Computed values

According to DFT-r2SCAN, Ba2Mg3Ag2 (C2/m, no. 12) has an elastic constant C11 of 39.5 GPa, an elastic constant C12 of 21.6 GPa, an elastic constant C13 of 16.7 GPa, an elastic constant C22 of 49.0 GPa, an elastic constant C23 of 25.1 GPa and an elastic constant C33 of 45.1 GPa.